TiSnTe (P3m1) was studied in MACE-MPA-0 (machine-learned potential), where its elastic constant C11 equals 56.18 GPa, its elastic constant C12 equals 24.00 GPa, its elastic constant C13 equals 29.00 GPa, its elastic constant C33 equals 78.31 GPa and its elastic constant C44 equals -10.14 GPa.
Na2O (Pn-3m) (on the lattice of Ag2O) was studied in PBEsol, where its elastic constant C11 equals 48.76 GPa, its elastic constant C12 equals 70.23 GPa and its elastic constant C44 equals 6.82 GPa.